Calculated properties

formula & symmetry & case & method & result \\
\hline
GaFePbCaO$_5$ & P2$_1$2$_1$2$_1$, No. 19 & - & r²SCAN+U & formation energy from the elements -2.09 eV per atom \\
gillespite I (FeBaSi$_4$O$_{10}$) & - & - & r²SCAN+U & theoretical minimum direct band gap 3.90 eV; theoretical band gap with SOC 3.62 eV \\
Ni$_{13}$Fe$_2$Te & P4/mmm, No. 123 & - & r²SCAN & magnetization M 0.91 Bohr magnetons per atom \\
SnGa$_2$ZnP$_4$(102) surface & I-42m, No. 121 & slab: large & the study of adsorption in HSE06 (starting from r²SCAN's structures) & HSE06-calculated hydrogen adsorption energy ΔE_H -0.56 eV \\
LiLa4Ni & F-43m & (111) surface, no spin & r²SCAN & surface energy per unit area 0.72 J/m² \\
ordered Ge$_{0.5}$Si$_{0.5}$O$_2$ & I4$_1$md, No. 109 & - & HSE06 & theoretical band gap 5.35 eV \\
Sr6Mg2Cd12ZnAs14 & P-3 & element: Zn & a learned potential, harmonic, on a structure that the potential relaxed and DFT didn't & lowest Γ-point optical phonon frequency from a machine-learned potential (negative if imaginary) -58 cm-1; ML-potential frequency of the top Gamma-point phonon excluding the LO shift 265 cm-1; lowest phonon frequency at cell-doubling wavevectors from a machine-learning potential (negative if imaginary) -63 cm-1; largest imaginary phonon frequency from a machine-learning potential (given as negative, 0 if none) -63 cm-1; upper limit of the phonon spectrum predicted by an ML potential 269 cm-1 \\
CsC$_8$ (caesium graphite) & P6$_3$/mmc, No. 194 & (0001) surface plane & r²SCAN & surface energy per unit area 0.17 J/m² \\
VGd$_4$O$_4$Se$_4$(20-1) surface & C2/m, No. 12 & - & r²SCAN & ionisation energy 5.58 eV \\
Ti$_2$ScN$_3$ & Immm, No. 71 & - & r²SCAN & volume per atom 10.0 Å³/atom \\
Sr2CaF6 & P-3m1 & - & r²SCAN+rVV10 & formation energy from the elements -4.27 eV per atom \\
In$_3$BiO$_6$ & Ia-3, No. 206 & - & r²SCAN & bulk modulus K 158 GPa \\
LaTaO4 & Pbcm & - & r²SCAN & magnetization M 0.00 Bohr magnetons per atom \\
RuCd$_2$Cl$_6$ & C2/m, No. 12 & hydrogen interstitial (H$_{\mathrm{i}}$) & r²SCAN+rVV10, against HSE06's band edges & donor energy level below the bottom of the conduction band 2.31 eV; acceptor charge transition level referenced to the VBM 1.64 eV; ionization energy of the deepest defect level, measured from the nearer band edge 1.50 eV; formation energy of H_i⁺ at the VBM 1.03 eV \\
IrZr$_8$Ni$_3$N$_8$Se$_8$ & R-3m, No. 166 & - & r²SCAN & formation energy from the elements -1.40 eV per atom \\
Sr$_7$Ru$_{12}$O$_{40}$ & P-1, No. 2 & - & r²SCAN & bulk modulus K 80 GPa \\